Calculated properties

## fluorinated monoclinic ZrO2(-111), with 18.0 F per nm², etch step *ZrF5 + *O + HF(g) + HF(g) → *ZrF5-F + *O-H + HF(g) (HF splitting its H-F bond over ZrF5 and O, with a second HF as the proton's relay), 1.33 nm² cell
r2SCAN+rVV10 results
remark: the surface is metastable, as it has a lower form
zero-point energy correction to the co-adsorption energy of the two reactant molecules: 0.16 eV

## α-cristobalite SiO2(101) with 4.9 single silanols per nm², reaction O-HfBr3* + H2O + H2O → O-HfBr2(OH)* + HBr + H2O (co-reactant's ligand exchange; following O-H* + HfBr4 → O-HfBr3* + HBr; the grafted Hf is bonded to one O and one OH of the surface), 1.63 nm² cell
r2SCAN+rVV10 results
zero-point correction to the co-adsorption energy of both molecules before reaction: 0.24 eV
ΔE_ZPE of the overall reaction, from separated reactants to separated products: -0.07 eV